DFT results

HRhS₂ (No. 31) / evGW0@r2SCAN / photon energy at which the absorption coefficient reaches 10 μm⁻¹: 1.666 eV / reflectance at 589 nm: 46.34 % / 589 nm refractive index: 4.098 / k (589 nm): 2.135 / 193 nm refractive index: 1.767 / k (193 nm): 1.412
LaScPd₂InGa (No. 10) / r2SCAN / a: 7.027 Å / b-axis lattice constant: 4.582 Å / c-axis lattice parameter: 7.933 Å / volumetric mass density: 7.558 g/cm^3 / mean nearest-neighbor separation: 2.775 Å / conventional unit cell angle β: 90.51 deg
Mg₆GaAl (No. 123) / PBEsol+D3(BJ) / density of electronic states g(E) within roughly 0.2 eV on either side of the Fermi level: 0.391 states/eV per atom
KHgSe (C2/m), on the lattice of KHgS / PBEsol / wavenumber of the lowest-lying optical phonon at the Brillouin zone centre (negative if imaginary): 45.96 cm⁻¹
Mg₂In₂Se₃Te₂ (No. 164) / r2SCAN (remark: doubtful: it includes the strain energy of another functional's geometry) / E_form: -0.92 eV atom⁻¹
Hf₃Co₂Pd₂Si₅ (No. 25) / r2SCAN / volumetric mass density: 8.531 g/cm^3 / mean nearest-neighbor separation: 2.408 Å / a: 4.002 Å / b-axis lattice constant: 8.080 Å / c-axis lattice parameter: 6.059 Å / average distance from the Pd site to its 8 nearest neighbors: 2.616 Å
LiTlBr2Cl2 (Cm) / HSE06+D3 / calculated bandgap: 2.61 eV
C₃Te₈ (No. 2), pressurized to 1 GPa / rVV10 / average volume per atom: 28.6 Å³/atom
Au2Co2TeO6 (C2/m), +4.5% biaxial strain in the (010) plane / r2SCAN / net spin moment: 0.55 μ_B/atom
fluorite-type stannic oxide / PBEsol / B0: 209 GPa; vs measured: SnO2 (cassiterite (rutile structure), P42/mnm): bulk modulus = 212.3 GPa (298 K, adiabatic)
YTiPt6 (P4/mmm) / PBEsol / density of electronic states g(E) within roughly 0.2 eV on either side of the Fermi level: 0.482 states/eV per atom / G_VRH: 98.96 GPa / Young's modulus (Voigt–Reuss–Hill average): 259.1 GPa / single-crystal elastic constant C11: 322.9 GPa / single-crystal elastic constant C12: 175.2 GPa / single-crystal elastic constant C13: 179.3 GPa
Cs₂ScI₅ (No. 123), -1.5% axial strain in the [001] direction / HSE06 / calculated bandgap: 3.08 eV
SrNb₂S₆ (No. 162) / PBEsol / single-crystal elastic constant C44: 11.05 GPa / median of the optical transition energies: 2.349 eV
ScGaN₂ (No. 166), at the lattice parameters of InGaN₂ / r2SCAN (remark: without LO-TO splitting) / highest Γ-point phonon frequency: 611 cm⁻¹
Ti2Ir (Fd-3m) / PBEsol / density of electronic states g(E) within roughly 0.4 eV on either side of the Fermi level: 1.251 states/eV per atom
Mn₂Ga₂S₅ (No. 164), magnetic moments reversed on every other (112̄0) plane / rev-vdW-DF2 / density of electronic states g(E) within roughly 0.4 eV on either side of the Fermi level: 0.235 states/eV per atom / largest single-site spin moment (m_max): 4.121 Bohr magnetons / total energy relative to the ferromagnetically initialized calculation: -15.40 meV per Mn atom
CaPb₂Br₆ (No. 166) / r2SCAN+rVV10 / electron band mass: 0.44 m_e
Ni₂Cu₄Al (No. 160), biaxial ε∥ = -0.8%, (0001) plane / PBEsol / a: 2.540 Å / c-axis lattice parameter: 42.57 Å / volumetric mass density: 8.347 g/cm^3 / mean nearest-neighbor separation: 2.483 Å / smallest first-neighbour distance of aluminum: 2.433 Å / d_max from Al to its first coordination shell: 2.568 Å
Sr₄CoNi₃Ga₈ (No. 8) / HSE06 / density of electronic states g(E) within roughly 0.4 eV on either side of the Fermi level: 0.416 states/eV per atom
ZrTeF₂ (No. 59) / PBEsol / photon energy at which the absorption coefficient reaches 10 μm⁻¹: 1.714 eV / reflectance at 589 nm: 42.13 % / 589 nm refractive index: 4.236 / k (589 nm): 1.365 / 193 nm refractive index: 1.008 / k (193 nm): 0.971
Ti4MoCu3 (P4/mmm) / EAM (force field) / single-crystal elastic constant C44: 82.92 GPa / Voigt-Reuss-Hill Poisson ratio ν_VRH: 0.325 / longitudinal wave speed cL in a polycrystal: 5.394 km/s / speed of sound (shear waves, polycrystal): 2.746 km/s / Debye characteristic temperature from elastic data: 369.6 K
ErRhIn₅ (No. 123) / PBEsol / average volume per atom: 22.2 Å³/atom
Co2BiAsS2 (P21) / mBJ / direction-averaged hole mass mh (harmonic mean): 0.425 m_e
C₃H₉ClGe (No. 11), pressurized to 4 GPa / HSE06+D3 / electron band mass: 1.22 m_e
Hf3ZrO8 (P-4m2), -3% biaxial strain in the (110) plane, other dimensions held / PBEsol / mean nearest-neighbor separation: 2.059 Å / smallest first-neighbour distance of zirconium: 2.067 Å / d_max from Zr to its first coordination shell: 2.067 Å
ZrTaRu2 (P4/mmm), +1.2% uniaxial strain along [100] / r2SCAN+D3(BJ)-ATM / calculated bandgap: 0.00 eV
ZnCd₄S₄Se (No. 1), -1.5% [010] uniaxial strain, lateral dimensions fixed / sX-LDA / calculated bandgap: 1.77 eV
PbCu₃O₂Se₂ (No. 42) / HSE06 / average volume per atom: 19.7 Å³/atom
SC16 gallium(III) arsenide, -4.5% [111] uniaxial strain, lateral dimensions fixed / N12 / strain energy: 18.61 meV per atom / uniaxial stress (tension positive): -6.254 GPa
In₄AlP₃As₂ (No. 44) / revTPSS / direction-averaged hole mass mh (harmonic mean): 0.334 m_e / median of the optical transition energies: 3.968 eV
CuTlS2 (P-4m2) / r2SCAN / single-crystal elastic constant C44: 30.00 GPa / Voigt-Reuss-Hill Poisson ratio ν_VRH: 0.343 / longitudinal wave speed cL in a polycrystal: 3.899 km/s / speed of sound (shear waves, polycrystal): 1.908 km/s / Debye characteristic temperature from elastic data: 226.7 K
MgPd2Si2 (Cmcm) / MACE-MPA-0 (machine-learned potential) / average volume per atom: 16.6 Å³/atom